Computed values

Q: What does RPBE ΔSCF on r2SCAN+rVV10 geometries give for a surface Co atom (bonded to 7 Si, and to C of the adsorbate; 0.5 Å below the adsorbate-free surface's top heavy atom) beside intact adsorbed acetylacetone (enol) on bare CoSi2(111), ending in a Si-Co-Si trilayer (coverage 0.91 per nm²) (remark: its lab check passed, but had no case like this)?
A: The Co 2p3/2 core-level shift with respect to the substrate line is -0.01 eV.